Simulation summary

With SevenNet-l3i5 (machine-learned potential), we obtain for the (100) surface of RhO2 (P42/mnm) (8.9 Å film) a surface energy γ of 1.47 J/m².
Calculations on ScY (P$\bar{6}$m2, #187) with PBEsol yield a density of states within about 0.2 eV of the Fermi energy of 1.902 states/eV per atom and an avg. Fermi velocity v$_{F}$ of 2.608 10⁵ m/s.
As measured, ZnSiAs2 (I-42d) has a = 5.612, c = 10.887 Å (chalcopyrite, single crystal, 300 K, X-ray Bond method) and a density of 4.7 g/cm³ (chalcopyrite). Calculations on chalcopyrite zinc silicon arsenide (I$\bar{4}$2d, #122) with PBEsol yield a lattice constant a of 5.593 Å, a c lattice constant of 10.93 Å, a calculated density of 4.726 g cm⁻³, a mean NN distance of 2.388 Å and a minimum distance between any two atoms of 2.371 Å.
With PBEsol, we obtain for C$_{5}$Hf$_{3}$W$_{3}$ (Cm, #8) a density of states within about 0.4 eV of the Fermi energy of 0.352 states/eV per atom.
Calculations on NbP$_{2}$Ta (Pc, #7) with PET-OMat-S (machine-learned potential) (remark: without LO-TO splitting) yield a highest optical phonon frequency at Γ of 395 cm-1.
Calculations on ScCoSn (Fmmm) with PBEsol yield a volume of 17.2 Å³/atom.
Calculations on a (10$\bar{1}$1) slab of hexagonal lanthanum oxysulfide (9.3 Å film) with PBEsol+D3(BJ) (remark: doubtful: it includes the strain energy of another functional's geometry) yield a surface energy γ of 0.96 J/m².
Calculations on a (111) slab of Au (gold) (Fm$\bar{3}$m, #225) (9.4 Å film) with PBE yield a density of states within about 0.2 eV of the Fermi energy of 0.311 states/eV per atom.